First-principles data

formula	system	functional	remark	⁶⁷Zn quadrupole coupling C_Q (eQV_zz/h) [MHz]
a-InGaZnO4 at a low density of 4.75 g/cm³	Zn atom (bonded to 4 O; 3.93 Å from the defect) at an O vacancy holding two H (charge 0; as two H on metals; the missing O was bonded to 2 In, 1 Ga and 1 Zn; nearest metals Zn at 2.0 Å, Ga at 2.4 Å, In at 2.5 Å, In at 2.5 Å and Ga at 3.3 Å)	HSE06 on r²SCAN geometries	such values missed their lab check; a learned potential made the glass; the sign means little, as η is near 1	-5.9